With r2SCAN+rVV10, we obtain for NiS(022̄1) [R3m] on Ca₃PN(110) [Pm3̄m] a shortest interatomic distance across the interface of 1.80 Å and an interface dipole barrier of 3.17 eV.

Calculations on an InAs₁₋ₓSbₓ (x = 0.25)/CdSe heterostructure, (110) orientation, at the in-plane lattice constant of CdSe with HSE06+SOC (remark: this method failed a lab check: barrier for electrons) yield a conduction band offset (CdSe relative to InAs₀.₇₅Sb₀.₂₅) of 0.176 eV.

Calculations on Dy(101̄0) [P6₃/mmc] on La₂O₃(011̄1) [P3̄m1] with r2SCAN+rVV10 yield a shortest interatomic distance across the interface of 2.16 Å and an interface dipole barrier of 1.85 eV.

Calculations on Pa-3 SrN2O6(110) on P31c Si3N4(10-10) with r2SCAN+rVV10 with HSE06 band edges yield a valence band offset (SrN₂O₆ relative to Si₃N₄) of -2.08 eV and a conduction band offset (SrN₂O₆ relative to Si₃N₄) of -2.44 eV.

Calculations on Mo₃Si(100) [Pm3̄n] on MnF₂(100) [P4₂/mnm] with r2SCAN+rVV10 yield a shortest interatomic distance across the interface of 2.08 Å and an interface dipole barrier of -1.41 eV.

Calculations on an In₀.₁₈₇₅Ga₀.₈₁₂₅As₀.₆₈₇₅P₀.₃₁₂₅/AlₓGa₁₋ₓAs (x = 0.0625) heterostructure, (001) orientation, at the in-plane lattice constant of GaAs with HSE06+SOC yield a conduction band offset (Al₀.₀₆₂₅Ga₀.₉₃₇₅As relative to In₀.₁₈₇₅Ga₀.₈₁₂₅As₀.₆₈₇₅P₀.₃₁₂₅) of 0.045 eV, a valence band offset (In₀.₁₈₇₅Ga₀.₈₁₂₅As₀.₆₈₇₅P₀.₃₁₂₅ relative to Al₀.₀₆₂₅Ga₀.₉₃₇₅As) of -0.058 eV, a calculated bandgap of In₀.₁₈₇₅Ga₀.₈₁₂₅As₀.₆₈₇₅P₀.₃₁₂₅ of 1.386 eV and a calculated bandgap of Al₀.₀₆₂₅Ga₀.₉₃₇₅As of 1.373 eV.

Calculations on CaS(100) [Fm3̄m] on GeO₂(100) [P4₂/mnm] with r2SCAN+rVV10 with HSE06 band edges yield a valence band offset (CaS relative to GeO₂) of 3.44 eV and a conduction band offset (CaS relative to GeO₂) of 3.08 eV.

Calculations on the Mg₀.₈B₀.₂O₁.₁/GaN insulator-semiconductor interface with r2SCAN with hybrid band edges (remark: a learned potential made the glass) yield a valence band offset (GaN relative to Mg₀.₈B₀.₂O₁.₁) of 1.698 eV.

Calculations on Cmcm ScSi(001) on Pmc21 AlGaN2(010) [wurtzite (10-10)] with r2SCAN+rVV10 yield a shortest interatomic distance across the interface of 1.76 Å and an interface dipole barrier of -0.33 eV.

Calculations on Cu(111) on MoB₂(101̄4) with r2SCAN+rVV10 yield an interfacial cleavage energy of 3.09 J/m^2, a work of adhesion (capped at twice the metal surface energy) of 3.09 J/m^2, a contact angle of 48 degrees and an equilibrium interfacial distance d0 of 1.78 Å.

Calculations on a NbSe₃(001) [P2₁/m]/AlGa₃N₄(010) [Cm] [wurtzite (11-20)] stack with r2SCAN+rVV10 with HSE06 band edges (remark: this method failed a lab check: a barrier's change between two metals on one substrate) yield a Schottky barrier Φn of 1.72 eV and a Schottky barrier Φp of 2.01 eV.

Calculations on SiSe₂(110) [Ibam] on Cu₃TaSe₄(100) [P4̄3m] with r2SCAN+rVV10 yield a shortest interatomic distance across the interface of 2.33 Å.